DFT results

We ran DFT (r2SCAN) on BaIn2 (P6/mmm) (remark: without LO-TO splitting) and found that its top optical phonon is 157 cm-1.